{"formula": "Fr2HCl", "sg": "R-3m", "xc": "PET-MAD-S 1.6 (machine-learned potential)", "lowest optical phonon at the zone centre (negative if imaginary) [cm⁻¹]": 28.61}
{"formula": "Nb2WTiC4", "sg": "R3m", "xc": "DFT-PBEsol", "lowest optical phonon at the zone centre (negative if imaginary) [cm⁻¹]": 89.74}
{"formula": "Zr4PdAg", "sg": "P4/mmm", "xc": "SevenNet-l3i5 (machine-learned potential)", "lowest optical phonon at the zone centre (negative if imaginary) [cm⁻¹]": 59.65}
{"formula": "NiBi2F8", "sg": "C2/m", "xc": "rVV10", "remark": "not the ground state", "lowest optical phonon at the zone centre (negative if imaginary) [cm⁻¹]": 60.20}
{"formula": "AcGaF6", "sg": "R-3m", "xc": "PET-MAD-S 1.6 (machine-learned potential)", "lowest optical phonon at the zone centre (negative if imaginary) [cm⁻¹]": 36.19}
{"formula": "CaRh2GaGe", "sg": "P4/nmm", "xc": "PET-OMAD-S (machine-learned potential)", "lowest optical phonon at the zone centre (negative if imaginary) [cm⁻¹]": 54.87}
{"formula": "CaRuP", "sg": "P4/nmm", "xc": "PET-OMAD-S (machine-learned potential)", "lowest optical phonon at the zone centre (negative if imaginary) [cm⁻¹]": 150.5}
{"formula": "MgAcReO6", "sg": "P312", "xc": "DFT-PBEsol", "lowest optical phonon at the zone centre (negative if imaginary) [cm⁻¹]": 72.15, "mean electronic relative permittivity": 4.934, "long-wavelength refractive index (mean over directions)": 2.221}
{"formula": "ZrS2IBr", "sg": "P-1", "xc": "PET-OMAD-S+D3(BJ) (machine-learned potential)", "lowest optical phonon at the zone centre (negative if imaginary) [cm⁻¹]": 58.49}
{"formula": "CaAlF6", "sg": "Fm-3m", "xc": "SevenNet-0 (machine-learned potential)", "lowest optical phonon at the zone centre (negative if imaginary) [cm⁻¹]": -50.81}
{"formula": "RuRhZnSn", "sg": "F-43m", "xc": "DFT-PBEsol", "lowest optical phonon at the zone centre (negative if imaginary) [cm⁻¹]": 171.4}
{"formula": "SrRhGe3", "sg": "I4mm", "xc": "PET-OMat-S (machine-learned potential)", "lowest optical phonon at the zone centre (negative if imaginary) [cm⁻¹]": 95.31}
{"formula": "BaY2Ag3", "sg": "P4/mmm", "xc": "DFT-PBEsol", "lowest optical phonon at the zone centre (negative if imaginary) [cm⁻¹]": 48.56}
{"formula": "Cd5SSe2Te2", "sg": "Cm", "xc": "DFT-PBEsol", "lowest optical phonon at the zone centre (negative if imaginary) [cm⁻¹]": 31.27}
{"formula": "YGaSe2", "sg": "R-3m", "xc": "DFT-PBEsol", "lowest optical phonon at the zone centre (negative if imaginary) [cm⁻¹]": 71.89}
{"formula": "Mg6IrPd2", "sg": "P-3m1", "xc": "DFT-PBEsol", "lowest optical phonon at the zone centre (negative if imaginary) [cm⁻¹]": 65.02}
{"formula": "Mg2Pd3Sb", "sg": "P-3m1", "xc": "PET-OMat-S (machine-learned potential)", "lowest optical phonon at the zone centre (negative if imaginary) [cm⁻¹]": 42.51}
{"formula": "InAl2PSb2", "sg": "P3m1", "xc": "DFT (LDA)", "lowest optical phonon at the zone centre (negative if imaginary) [cm⁻¹]": 37.58}
{"formula": "LaPbO2Cl", "sg": "P21/m", "xc": "SevenNet-0+D3(BJ) (machine-learned potential)", "lowest optical phonon at the zone centre (negative if imaginary) [cm⁻¹]": 59.01}
{"formula": "TiPd2Zn3", "sg": "P4mm", "xc": "DFT-PBEsol", "lowest optical phonon at the zone centre (negative if imaginary) [cm⁻¹]": 91.99}
{"formula": "HfTi3Pd2", "sg": "P4mm", "xc": "SevenNet-l3i5 (machine-learned potential)", "lowest optical phonon at the zone centre (negative if imaginary) [cm⁻¹]": 68.14}
{"formula": "CsCdBiBr6", "sg": "P312", "xc": "DFT-PBEsol", "lowest optical phonon at the zone centre (negative if imaginary) [cm⁻¹]": 21.94}
{"formula": "Fe4PdNi7", "sg": "P-1", "xc": "EAM (force field)", "lowest optical phonon at the zone centre (negative if imaginary) [cm⁻¹]": 94.48}
{"formula": "Ti2PdN", "sg": "R-3m", "xc": "MACE-MPA-0 (machine-learned potential)", "lowest optical phonon at the zone centre (negative if imaginary) [cm⁻¹]": 67.83}